Simulation summary

When a (11-20) slab of Au3Ag2In4 [P3m1, no. 156] (6.7-Å-thick slab) is calculated with DFT-PBEsol, the workfunction is 4.4 eV.

We ran r2SCAN+SOC on Bi_Te in Cu2Te [C2/m, no. 12] (1/8 substitution) and found that its average DOS within approximately ±0.4 eV of the Fermi level is 0.247 states/eV per atom.